When the H_i defect in LiPN2 in I-42d is calculated with r²SCAN, the change in total cell magnetisation on addition of one hydrogen atom is 1 Bohr magnetons.